intermetallic WRh3 (Pmmn, no. 59), (1 0 0) facet, 4.3-Å-thick slab by r²SCAN -> electronic density of states near the Fermi level (within about 0.2 eV) 1.282 states/eV per atom
MnNb2S6 (manganese niobium sulfide) (C2/m, no. 12), two-dimensional structure, 2-layer stack by HSE06 (remark: not the ground state) -> electronic density of states near the Fermi level (within about 0.2 eV) 0.184 states/eV per atom, near-EF spin polarization -81.77 %, largest single-site spin moment (m_max) 3.518 μB
Sc4PdAg3 (P4/mmm), (110) surface, 4.7 Å film by PBEsol -> electronic density of states near the Fermi level (within about 0.2 eV) 1.132 states/eV per atom
TaSn3S6Se2 (Pm, no. 6), two-dimensional structure, 2-layer stack by rVV10 -> electronic density of states near the Fermi level (within about 0.2 eV) 0.159 states/eV per atom
Hf3SiC (Cmcm) by BEEF-vdW -> electronic density of states near the Fermi level (within about 0.2 eV) 0.515 states/eV per atom
TaW3N4 (tantalum tungsten nitride) (P-6m2, no. 187), (11-20) facet, 4.3-Å-thick slab by HSE06 -> electronic density of states near the Fermi level (within about 0.2 eV) 0.380 states/eV per atom
antimony monophosphide (P-1, no. 2) by rVV10 -> electronic density of states near the Fermi level (within about 0.2 eV) 0.184 states/eV per atom, avg. Fermi velocity vF 9.351 10⁵ m/s
intermetallic Co2Cu2Al (I4/mmm, no. 139), (0 0 1) facet, 7.1-Å-thick slab by LDA -> electronic density of states near the Fermi level (within about 0.2 eV) 1.233 states/eV per atom, near-EF spin polarization -66.90 %, largest single-site spin moment (m_max) 0.651 μB, magnetocrystalline anisotropy K per atom (K > 0 for an easy axis) -0.109 meV per atom, MAE per unit area of the film (positive for easy axis) -1.141 mJ/m², orbital moment m_orb of the most strongly magnetic element 0.029 μB